Simulation summary

## Sc8C2N2Se3S (C2/m), -4.5% biaxial strain in the (001) plane
SevenNet-l3i5 (machine-learned potential) results
cell volume per atom: 14.9 Å³ per atom

## FePt3Ni8 (P2/m), +3% biaxial strain in the (100) plane
EAM (force field) results
cell volume per atom: 11.7 Å³ per atom

## AuNiCo6In4 (P3m1)
MACE-MPA-0 (machine-learned potential) results
cell volume per atom: 14.7 Å³ per atom

## Hf$_{2}$Te (C2/m, monoclinic)
DFT (PBEsol) results
cell volume per atom: 23.1 Å³ per atom

## VHf$_{2}$SeS$_{5}$ (Cm, monoclinic), at a pressure of 1 GPa
rVV10 results
cell volume per atom: 21.2 Å³ per atom

## Pb$_{3}$MgS$_{4}$ (Pmn2$_{1}$, orthorhombic)
DFT (PBEsol) results
cell volume per atom: 24.2 Å³ per atom

## InBAl2N4 (P3m1)
MACE-MPA-0 (machine-learned potential) results
cell volume per atom: 10.7 Å³ per atom

## Ba$_{2}$MnZnO$_{2}$SeS (P3m1, trigonal)
DFT (PBEsol) results
cell volume per atom: 21.9 Å³ per atom

## Ca$_{2}$Sc$_{3}$O$_{6}$ (C2/m, monoclinic)
hybrid DFT (HSE06) results
cell volume per atom: 12.8 Å³ per atom

## Zr$_{4}$C$_{3}$ (R$\bar{3}$m, rhombohedral)
hybrid DFT (HSE06) results
cell volume per atom: 14.8 Å³ per atom

## YScZr$_{6}$Cu$_{4}$ (Amm2, orthorhombic)
DFT (PBEsol) results
remark: doubtful: it relaxed to a cell whose proportions differ from the given one's by over 8%
cell volume per atom: 19.2 Å³ per atom

## Nb5Ge3 (I4/mcm), at 15 GPa
DFT (PBEsol) results
cell volume per atom: 15.4 Å³ per atom